Calculations on the Ti-Ga-Al compound TiGaAl in I4_1/amd, #141 with r2SCAN yield an interband part of Im ε(ω) at a photon energy of 0.5 eV of 63, an interband part of Im ε(ω) at a photon energy of 0.75 eV of 44, an interband part of Im ε(ω) at a photon energy of 1 eV of 37, an interband part of Im ε(ω) at a photon energy of 1.25 eV of 33, an interband part of Im ε(ω) at a photon energy of 1.5 eV of 26 and an interband part of Im ε(ω) at a photon energy of 2 eV of 20.
With HSE06, we obtain for rubidium zinc nickel fluoride (Rb3ZnNi2F9) in P-3m1, #164 a theoretical E_gap of 6.27 eV.